Crystal; Space group; System; Functional; Result
ordered CdS0.6Te0.4; No. 160; -; r²SCAN; "lattice parameter a 4.344 angstrom; unit cell dimension c 53.35 angstrom"
3R-copper indium oxide; -; point defect Pt_In, 1 in every 7 substituted; r²SCAN; "lattice parameter a 3.304 angstrom; unit cell dimension c 17.40 angstrom; average bond length at the dopant site (6 nearest neighbors) 2.063 angstrom; volume change per atom -0.377 %"